MoAg [Cmmm], under uniaxial strain of +1.2% in the [100] direction | PBEsol | distance from Ag to its farthest first-shell neighbor: 3.451 Å | average strain perpendicular to the loading direction: -0.583 %